First-principles data

Vacancy-mediated Ca diffusion in hexagonal MoC in P-6m2 (on Mo's site, paired with a vacancy of Mo) was studied in RPBE on r2SCAN geometries (remark: not checked against measurements; activation energies built on it missed their lab check), where its barrier to migration parallel to the (001) plane equals 3.82 eV, its upper bound on the barrier to 3D long-range migration, E_m equals 3.84 eV and its E_saddle,max (solute hops) − E_min (solute–vacancy pair) equals 1.21 eV.
Within HSE06-D3(BJ)//r2SCAN+rVV10, the reaction O-H* + SiH3(NEt2) → O-SiH3* + HNEt2 (first ligand exchange) on low-cristobalite SiO2(101) carrying 4.9 single (Q³) SiOH groups per 100 Å² (1.63 nm² cell) (remark: not checked against measurements) is found to have a reactant adsorption energy (negative if bound) of -0.84 eV, a reaction energy with reactants and products at infinite separation of -0.69 eV, a ΔE_rxn (separated reactants → separated products, best site found) of -0.76 eV, a reaction energy ΔE_r before product desorption, referenced to the separated reactants of -1.41 eV and a ΔE_des (gaseous product) of 0.72 eV.
Within ωB97M-V//ωB97X-D3(BJ), the ligand redistribution GeH4(g) + SiH2I2(g) → GeH3I(g) + SiH3I(g) (remark: not checked against measurements) is found to have a Δ_rH(298 K) of 0.6 kJ/mol, a Gibbs free energy of reaction at 100 °C and 1 bar of -4.1 kJ/mol, a Gibbs free energy of reaction at 200 °C and 1 bar of -5.6 kJ/mol, a Gibbs free energy of reaction at 300 °C and 1 bar of -7.1 kJ/mol and a Gibbs free energy of reaction at 400 °C and 1 bar of -8.7 kJ/mol.
Within transition-state theory on r2SCAN+rVV10, a single Pt adatom on a MoTe2 monolayer (remark: this method missed its lab check on barriers) is found to have a rate constant k_hop(25 °C) per path, easiest direction of 1.6 s⁻¹, a rate constant k_hop(100 °C) per path, easiest direction of 490 s⁻¹, a rate constant k_hop(250 °C) per path, easiest direction of 340000 s⁻¹ and a rate constant k_hop(400 °C) per path, easiest direction of 1.3e+07 s⁻¹.
Within rev-vdW-DF2, the reaction Ni(Me-amd)2* → Ni(CH3NC(CH3)NCH2)(Me-amd)* + H* on Al/Ni-terminated NiAl(110) precovered with 2.4 Me-amd per nm² (1.64 nm² cell, Me-amd: N,N'-dimethylacetamidinate) (remark: this method missed its lab check on clean surfaces' barriers; an adsorbed state may be short-lived) is found to have an E_a from the adsorbed reactant of 1.20 eV.
An In atom (neighbours O at 2.07, 2.16, 2.18, 2.29, 2.30 and 2.33 Å; nearest metal In at 3.29 Å) in amorphous InGaZnO_x (In/Ga/Zn molar ratio 3/2/1) (defect-free, quenched sample 6) was studied in r2SCAN (remark: not checked against measurements; a learned potential made the glass), where its initial-state In 1s core-level shift (CLS) from the mean In binding energy in the defect-free film equals -0.05 eV.
Within r2SCAN+rVV10, the reaction Hf-O + NH3 → Hf-NH2 + H-O of one molecule with one Hf-O bond in amorphous Hf2Si2O5N2 (at one 2.02 Å bond picked for a low transition state, with the attacked Hf bonded to 6 O, and the leaving O to 2 Hf at an angle of 104° to the bond, at the transition state) (remark: a learned potential made the glass; other bonds change too) is found to have an attacked-Hf Bader charge of 2.65 e, an AIM charge on the departing oxygen atom of -1.32 e, an atoms-in-molecules (AIM) net charge of the molecule's nitrogen of -1.44 e and an AIM charge on the hydrogen atom being transferred of 0.62 e.
Within r2SCAN ΔSCF on r2SCAN+rVV10 geometries, a C atom (in C5H5Mg; bonded to H, 2 C and Mg; one of 5 alike) of reacted MgCp2 (split into C5H5Mg (on Cu) and C5H5 (on Cu)) on clean Cu(100) surface (coverage 0.99 per nm²) (remark: its lab check passed, but had no case like this; other products may be lower; a charge-transfer final state, so the main line may lie higher) is found to have a C 1s binding energy (referenced to the Fermi level, calibrated to one measured line) of 284.48 eV.
Within PBEsol on HSE06 geometries, the Ti-B pair (Ti_Mg–B_Mg) in cubic MgO in Fm-3m (charge -1, spin 1, about Cs symmetry, nucleus: O with 5 Mg at 1.96 to 2.06 Å, 4.79 Å from the atom with the most spin) is found to have an a_iso(¹⁷O) of -25.5 MHz, an A_dip(¹⁷O) (A∥ = A_iso + 2A_dip) of -3.44 MHz, an eQV_zz/h at the ¹⁷O nucleus of 1.19 MHz and an atomic spin population (Voronoi partitioning) of 0.052 electrons.
Within RPBE//r2SCAN+rVV10, the removal of one surface atom as CF2(g) on diamond(111), with one H on each top C atom, after replacing 18.3 H per nm² by F (0.88 nm² cell) (remark: not checked against measurements; an upper bound) is found to have a lowest removal energy found among the sites, with any ligands supplied by the surface of 6.00 eV.
Within HSE06, Pd on Ti's site in rutile TiO2 in P42/mnm (charge +1, spin 1/2, about C1 symmetry, nucleus: O with 1 Pd at 1.94 Å and 2 Ti at 2.16 to 2.19 Å, with the most spin) (remark: a lower, rearranged state exists) is found to have a p-orbital spin population in the atom's PAW sphere of 0.682 electrons.
Within transition-state theory on rev-vdW-DF2//r2SCAN+rVV10, the reaction Si-H* + InMe3 → Si-InMe2* + CH4 (ligand exchange on a hydrogen-ended surface) on Si0.5Ge0.5(100)-(2×1), with one H on each dimer atom (1.22 nm² cell) (remark: not checked against measurements; one random arrangement of the alloy) is found to have a base-10 logarithm of the rate constant (s⁻¹) at 300 °C, with the adsorbed state as the initial state of 3.8 and a base-10 logarithm of the rate constant (s⁻¹) at 400 °C, with the adsorbed state as the initial state of 5.1.